With transition-state theory on optB88-vdW//r2SCAN+rVV10, we obtain for the reaction C4H11O3Si* + H* → C4H10 + H2O3Si* at a full inhibitor layer of butyltrihydroxysilane (bound by Si(nBu)(OH)3 + OH* → SiC4H11O3* + H2O; 3.6 per nm²) on amorphous Al2O3 with 7.2 OH per nm² (1.11 nm² cell) (remark: r2SCAN+rVV10 missed its lab check on layers' densities and losses; a higher saddle may lie on the way; one patch of a glass that a learned potential made; the slab has a lower form) a log10 of the net rate per site in s⁻¹, ignoring competing reactions (150 °C) of -9.4, a log10 of the net rate per site in s⁻¹, ignoring competing reactions (250 °C) of -5.2, a log10 of the net rate per site in s⁻¹, ignoring competing reactions (350 °C) of -2.3 and a log10 of the net rate per site in s⁻¹, ignoring competing reactions (450 °C) of -0.2. Calculations on the reaction Ru(tmm)(CO)3 → Ru(tmm)(CO)2* + CO* (Ru(tmm)(CO)3 = tricarbonyl(trimethylenemethane)ruthenium) at a full inhibitor layer of trimethylamine (bound by NMe3 → C3H8N* + ½ H2; 3.2 per nm²) on clean Ru(0001) (surface cell area 1.57 nm², p = 10 Pa) with transition-state theory on rev-vdW-DF2//r2SCAN+rVV10 (remark: not checked against measurements; from a constrained structure, not a true saddle; other bonds change too; the inhibitors move aside, over an unknown barrier; the top may be a constrained point on the way into the layer; with estimated vibrations) yield a log10 of the net rate per site in s⁻¹, ignoring competing reactions (150 °C) of -12.1, a log10 of the net rate per site in s⁻¹, ignoring competing reactions (250 °C) of -10.0 and a log10 of the net rate per site in s⁻¹, ignoring competing reactions (350 °C) of -8.5. With transition-state theory on ωB97M-V//r2SCAN+rVV10, we obtain for the reaction O-[C3H9Si]* + Hf(OtBu)4 → O-Hf(OtBu)3* + [C3H9Si]OtBu (Hf(OtBu)4 = tetrakis(tert-butoxo)hafnium) at a full inhibitor layer of (dimethylamino)trimethylsilane (bound by SiMe3(NMe2) + H* → SiC3H9* + C2H7N; 2.8 per nm²) on amorphous SiO2 surface with an OH density of 4.1 nm⁻² (surface cell area 1.45 nm², p = 10 Pa) (remark: not checked against measurements; one patch of a glass that a learned potential made; the slab has a lower form; with estimated vibrations) a log10 of the net rate per site in s⁻¹, ignoring competing reactions (150 °C) of -28.6, a log10 of the net rate per site in s⁻¹, ignoring competing reactions (250 °C) of -24.7 and a log10 of the net rate per site in s⁻¹, ignoring competing reactions (350 °C) of -22.1. With transition-state theory on rev-vdW-DF2//r2SCAN+rVV10, we obtain for the reaction [C2F3O2]* + MoO2Cl2 → Cl* + [C2F3O2]MoO2Cl* at a full inhibitor layer of CF3COOH (bound by CF3COOH → C2O2F3* + ½ H2; 5.6 per nm²), less one molecule per cell, on bare TiN(100) (1.78 nm² cell, gas at 10 Pa) (remark: not checked against measurements; an unconfirmed saddle; the product can fall back, so it assumes a further step that takes 1 s; with estimated vibrations) a log10 of the net rate per site in s⁻¹, ignoring competing reactions (250 °C) of -24.4, a log10 of the net rate per site in s⁻¹, ignoring competing reactions (400 °C) of -22.4 and a log10 of the net rate per site in s⁻¹, ignoring competing reactions (550 °C) of -21.0. Calculations on the reaction O-[C4H12NSi]* + HfCp(OMe)3 → O-Hf(C5H5)(OMe)2* + [C4H12NSi]OMe (HfCp(OMe)3 = (cyclopentadienyl)trimethoxohafnium) at a full inhibitor layer of bis(dimethylamino)dimethylsilane (bound by SiMe2(NMe2)2 + H* → SiC4H12N* + C2H7N; 1.7 per nm²), less one molecule per cell, on amorphous HfO2 surface with an OH density of 6.7 nm⁻² (surface cell area 1.19 nm², p = 10 Pa) with transition-state theory on ωB97M-V//r2SCAN+rVV10 (remark: not checked against measurements; one patch of a glass that a learned potential made; with estimated vibrations) yield a log10 of the net rate per site in s⁻¹, ignoring competing reactions (150 °C) of -9.7, a log10 of the net rate per site in s⁻¹, ignoring competing reactions (250 °C) of -5.4 and a log10 of the net rate per site in s⁻¹, ignoring competing reactions (350 °C) of -4.9. With transition-state theory on r2SCAN+rVV10, we obtain for the reaction phenol → OPh* + H* (by O-H scission, opening one of the surface's Si-N bonds) on amorphous Si3N4 with 4.3 NH2 and 4.3 NH per 100 Å² of surface (surface cell area 1.16 nm², p = 10 Pa) (remark: this method missed its lab check on sticking probabilities; its edge-sharing tetrahedra may be unusually reactive; one patch of a glass that a learned potential made; the product can fall back, so it assumes a further step that takes 1 s; the slab has a lower form) a log10 of the net rate per site in s⁻¹, ignoring competing reactions (150 °C) of -2.9, a log10 of the net rate per site in s⁻¹, ignoring competing reactions (250 °C) of -2.5, a log10 of the net rate per site in s⁻¹, ignoring competing reactions (350 °C) of -2.6 and a log10 of the net rate per site in s⁻¹, ignoring competing reactions (450 °C) of -3.9. Calculations on the reaction Ta(NMe2)5 → C10H29N5Ta* + H* (by C-H scission; Ta(NMe2)5 = pentakis(dimethylamido)tantalum) on clean Cu(111) (surface cell area 0.88 nm², p = 10 Pa) with transition-state theory on optB88-vdW//r2SCAN+rVV10 (remark: r2SCAN+rVV10 missed its lab check on sticking probabilities; assumes that the H is carried off; crowded by its periodic images) yield a log10 of the net rate per site in s⁻¹, ignoring competing reactions (150 °C) of 4.0, a log10 of the net rate per site in s⁻¹, ignoring competing reactions (250 °C) of 4.0, a log10 of the net rate per site in s⁻¹, ignoring competing reactions (350 °C) of 3.5 and a log10 of the net rate per site in s⁻¹, ignoring competing reactions (450 °C) of 3.0. Calculations on the reaction O-H* + Hf(NEtMe)4 → O-Hf(NEtMe)3* + HNEtMe (Hf(NEtMe)4 = tetrakis(ethylmethylamido)hafnium) on a-Si2N2O (NH2: 1.7 nm⁻², OH: 3.4 nm⁻², NH: 3.4 nm⁻²) (surface cell area 1.18 nm², p = 10 Pa) with transition-state theory on r2SCAN+rVV10 (remark: this method missed its lab check on sticking probabilities; an upper limit; crowded by its periodic images; its edge-sharing tetrahedra may be unusually reactive; no saddle was found; one patch of a glass that a learned potential made; the slab has a lower form) yield a log10 of the net rate per site in s⁻¹, ignoring competing reactions (150 °C) of 4.1, a log10 of the net rate per site in s⁻¹, ignoring competing reactions (250 °C) of 4.1, a log10 of the net rate per site in s⁻¹, ignoring competing reactions (350 °C) of 4.0 and a log10 of the net rate per site in s⁻¹, ignoring competing reactions (450 °C) of 4.0. Calculations on the reaction O-H* + Ru(tmm)(CO)3 → O-Ru(CO)3(tmm·H)* (Ru(tmm)(CO)3 = tricarbonyl(trimethylenemethane)ruthenium) at a full inhibitor layer of (dimethylamino)trimethylsilane (bound by SiMe3(NMe2) + H* → SiC3H9* + C2H7N; 3.0 per nm²) on hydroxylated monoclinic ZrO2(-111), with 4.5 bridging OH per nm² (1.33 nm² cell, gas at 10 Pa) with transition-state theory on ωB97M-V//r2SCAN+rVV10 (remark: not checked against measurements; from a constrained structure, not a true saddle; the final products' energy is unknown; with estimated vibrations) yield a log10 of the net rate per site in s⁻¹, ignoring competing reactions (150 °C) of -46.2, a log10 of the net rate per site in s⁻¹, ignoring competing reactions (250 °C) of -37.5 and a log10 of the net rate per site in s⁻¹, ignoring competing reactions (350 °C) of -31.5. With transition-state theory on optB88-vdW//r2SCAN+rVV10, we obtain for the reaction Mo(MeCp)(CO)2(NO) → O* + C8H7MoNO2* (Mo(MeCp)(CO)2(NO) = dicarbonyl(methylcyclopentadienyl)(nitrosyl)molybdenum) at a full inhibitor layer of bis(dimethylamino)dimethylsilane (bound by SiMe2(NMe2)2 → SiC4H12N* + C2H6N*; 1.3 per nm²) on bare W(110) (1.48 nm² cell, gas at 10 Pa) (remark: not checked against measurements; a spectator ligand has slipped on or left its metal; an unconfirmed saddle; the inhibitors move aside, over an unknown barrier; with estimated vibrations) a log10 of the net rate per site in s⁻¹, ignoring competing reactions (150 °C) of 2.5, a log10 of the net rate per site in s⁻¹, ignoring competing reactions (250 °C) of 1.0 and a log10 of the net rate per site in s⁻¹, ignoring competing reactions (350 °C) of 0.1. Calculations on the reaction O-H* + Ru(EtCp)2 → O-Ru(EtCp)* + EtCpH (Ru(EtCp)2 = bis(ethylcyclopentadienyl)ruthenium) at a full inhibitor layer of (dimethylamino)trimethylsilane (bound by SiMe3(NMe2) + H* → SiC3H9* + C2H7N; 3.4 per nm²), less one molecule per cell, on amorphous TiO2 surface with an OH density of 4.1 nm⁻² (surface cell area 1.46 nm², p = 10 Pa) with transition-state theory on HSE06-D3(BJ)//r2SCAN+rVV10 (remark: not checked against measurements; one patch of a glass that a learned potential made; with estimated vibrations) yield a log10 of the net rate per site in s⁻¹, ignoring competing reactions (150 °C) of -17.4, a log10 of the net rate per site in s⁻¹, ignoring competing reactions (250 °C) of -14.4 and a log10 of the net rate per site in s⁻¹, ignoring competing reactions (350 °C) of -12.4. With transition-state theory on r2SCAN+rVV10, we obtain for the reaction C3H9Si* + H2 → C3H10Si + H* at a full inhibitor layer of (dimethylamino)trimethylsilane (bound by SiMe3(NMe2) → SiC3H9* + C2H6N*; 1.3 per nm²) on clean C54-TiSi2(001) surface (surface cell area 1.57 nm², p = 10 Pa) (remark: this method missed its lab check on layers' densities and losses; a higher saddle may lie on the way; the slab has a lower form) a log10 of the net rate per site in s⁻¹, ignoring competing reactions (150 °C) of -0.3, a log10 of the net rate per site in s⁻¹, ignoring competing reactions (250 °C) of 0.2, a log10 of the net rate per site in s⁻¹, ignoring competing reactions (350 °C) of 0.6 and a log10 of the net rate per site in s⁻¹, ignoring competing reactions (450 °C) of 0.8. Calculations on the reaction O-H* + Ru(tmm)(CO)3 → O-Ru(CO)3(tmm·H)* (Ru(tmm)(CO)3 = tricarbonyl(trimethylenemethane)ruthenium) at a full inhibitor layer of acetylacetone (enol) (bound by Hacac + OH* → C5H7O2* + H2O; 3.1 per nm²) on amorphous Ta2O5 surface with an OH density of 4.7 nm⁻² (surface cell area 1.27 nm², p = 10 Pa) with transition-state theory on optB88-vdW//r2SCAN+rVV10 (remark: not checked against measurements; one patch of a glass that a learned potential made; the product can fall back, so it assumes a further step that takes 1 s; the slab has a lower form; with estimated vibrations) yield a log10 of the net rate per site in s⁻¹, ignoring competing reactions (150 °C) of -13.6, a log10 of the net rate per site in s⁻¹, ignoring competing reactions (250 °C) of -13.7 and a log10 of the net rate per site in s⁻¹, ignoring competing reactions (350 °C) of -13.8.